Formula & Functional & Remark & Result \\
\hline
ZrSi2/β-Ga2O3(001) & r2SCAN with HSE06 band edges & this method failed its lab check & n-type Schottky barrier -0.02 eV; p-type Schottky barrier 4.20 eV \\
MnBi(10-10) [P63/mmc] contact on Sc2Te3(001) [Fddd] & r2SCAN+rVV10 with HSE06 band edges & this method failed a lab check: a barrier's change between two metals on one substrate & n-type Schottky barrier 0.14 eV; p-type Schottky barrier 0.19 eV \\
VIr3(100) [Pm-3m] contact on Zn2SnO4(001) [Imma] [spinel (100)] & r2SCAN+rVV10 with HSE06 band edges & this method failed a lab check: a barrier's change between two metals on one substrate & n-type Schottky barrier 0.05 eV; p-type Schottky barrier 2.77 eV \\
Hf3Te2(001) [I4/mmm] contact on TlF(100) [Pbcm] & r2SCAN+rVV10 with HSE06 band edges & this method failed a lab check: a barrier's change between two metals on one substrate & n-type Schottky barrier 1.55 eV; p-type Schottky barrier 1.94 eV \\
amorphous Lu2Zn2O5/Si insulator-semiconductor interface & r2SCAN with hybrid band edges & a learned potential made the glass; this method failed its lab check & conduction-edge offset (barrier for electrons) 0.753 eV; valence-edge offset (barrier for holes) 2.529 eV \\
Gd on AlN(000-1) & r2SCAN with HSE06 band edges & this method failed its lab check; 4f levels left out & n-type Schottky barrier 2.03 eV; p-type Schottky barrier 3.58 eV \\
Al(111) [Fm-3m] contact on YN(100) [Fm-3m] & r2SCAN+rVV10 with HSE06 band edges & this method failed a lab check: a barrier's change between two metals on one substrate & n-type Schottky barrier -0.25 eV; p-type Schottky barrier 1.32 eV \\
amorphous Tm2O3/SiGe insulator-semiconductor interface & r2SCAN with hybrid band edges & a learned potential made the glass; this method failed its lab check; 4f levels left out & conduction-edge offset (barrier for electrons) 2.409 eV; valence-edge offset (barrier for holes) 2.367 eV \\